According to r2SCAN, calcium peroxide(010) surface (Pna21, no. 33) (7.2 Å film) has an EA of 1.27 eV.
According to MACE-MPA-0 (machine-learned potential), In incorporated on the Al sublattice (In_Al) (next to 8 Al and 3 Mn) in rhombohedral Mn5Al8 (1 in 16) has a substitutional energy of 1.12 eV.